Formula & Symmetry & Functional & Result \\
\hline
BaSbO2At & Cmcm & r2SCAN+rVV10 shifted to the HSE06 gap & refractive index at long wavelengths 2.16; electronic permittivity 4.68; refractive index at 589 nm 2.25; birefringence at long wavelengths 0.083; birefringence at 589 nm 0.088; Abbe number 19 \\
Tl2ReI2Br4 & C2/m & r2SCAN+rVV10 shifted to the HSE06 gap & refractive index at long wavelengths 2.37; electronic permittivity 5.62; refractive index at 589 nm 2.59; birefringence at long wavelengths 0.019; birefringence at 589 nm 0.030; onset of direct absorption at 1 per μm 2.54 eV \\
Na2CoO3 & C2/m & r2SCAN+U shifted to the HSE06 gap & refractive index at long wavelengths 2.32; electronic permittivity 5.36; refractive index at 589 nm 2.53; birefringence at long wavelengths 0.324; birefringence at 589 nm 0.427; Abbe number 7.0 \\
MgMn2O(PO4)2 & Pnma & r2SCAN+U shifted to the HSE06 gap & refractive index at long wavelengths 1.86; electronic permittivity 3.45; refractive index at 589 nm 1.95; birefringence at long wavelengths 0.150; birefringence at 589 nm 0.180; onset of direct absorption at 1 per μm 2.94 eV \\
BaCdIn2Cl6 & R-3 & r2SCAN+rVV10 shifted to the HSE06 gap & refractive index at long wavelengths 1.91; electronic permittivity 3.65; refractive index at 589 nm 1.97; birefringence at long wavelengths 0.002; birefringence at 589 nm 0.012; Abbe number 19 \\
ordered Na0.25Li0.75ZnF3 & Im-3 & r2SCAN shifted to the HSE06 gap & refractive index at long wavelengths 1.45; electronic permittivity 2.11; refractive index at 589 nm 1.46; Abbe number 93; onset of direct absorption at 1 per μm 8.25 eV; calculated onset above band gap 1.66 eV \\
Cs2K2HgBi2 & R-3m & r2SCAN+rVV10 shifted to the HSE06 gap & refractive index at long wavelengths 2.57; electronic permittivity 6.59; refractive index at 589 nm 3.62; birefringence at long wavelengths 0.826; birefringence at 589 nm 2.434; onset of direct absorption at 1 per μm 1.63 eV \\
C7H16AgB11N4 & P-1 & r2SCAN+rVV10 shifted to the HSE06 gap & refractive index at long wavelengths 1.74; electronic permittivity 3.01; refractive index at 589 nm 1.76; birefringence at long wavelengths 0.058; birefringence at 589 nm 0.062; Abbe number 46 \\
CsOH & P2_1/m & r2SCAN+rVV10 shifted to the HSE06 gap & refractive index at long wavelengths 1.64; electronic permittivity 2.68; refractive index at 589 nm 1.66; birefringence at long wavelengths 0.003; birefringence at 589 nm 0.005; Abbe number 48 \\
BaInTaO5 & C2/c & r2SCAN shifted to the HSE06 gap & refractive index at long wavelengths 1.96; electronic permittivity 3.84; refractive index at 589 nm 2.00; birefringence at long wavelengths 0.023; birefringence at 589 nm 0.027; Abbe number 30 \\
Tl5IF4 & C2/m & r2SCAN+rVV10 shifted to the HSE06 gap & refractive index at long wavelengths 2.29; electronic permittivity 5.23; refractive index at 589 nm 2.45; birefringence at long wavelengths 0.201; birefringence at 589 nm 0.271; onset of direct absorption at 1 per μm 2.92 eV \\
YZr2F11 & Ibam & r2SCAN shifted to the HSE06 gap & refractive index at long wavelengths 1.50; electronic permittivity 2.26; refractive index at 589 nm 1.51; birefringence at long wavelengths 0.021; birefringence at 589 nm 0.022; Abbe number 79 \\
O3-type NaCrS2 & - & r2SCAN shifted to the HSE06 gap & refractive index at long wavelengths 2.52; electronic permittivity 6.37; refractive index at 589 nm 2.75; birefringence at long wavelengths 0.255; birefringence at 589 nm 0.340; onset of direct absorption at 1 per μm 2.85 eV \\
SmCoH6 & R-3m & r2SCAN shifted to the HSE06 gap & refractive index at long wavelengths 2.44; electronic permittivity 5.97; refractive index at 589 nm 2.56; birefringence at long wavelengths 0.061; birefringence at 589 nm 0.077; Abbe number 16 \\
B6Sb & R-3m & r2SCAN shifted to the HSE06 gap & refractive index at long wavelengths 2.80; electronic permittivity 7.81; refractive index at 589 nm 2.93; birefringence at long wavelengths 0.094; birefringence at 589 nm 0.136; Abbe number 18 \\
NaAg(NO3)2 & C2/c & r2SCAN shifted to the HSE06 gap & refractive index at long wavelengths 1.69; electronic permittivity 2.87; refractive index at 589 nm 1.73; birefringence at long wavelengths 0.353; birefringence at 589 nm 0.385; Abbe number 28 \\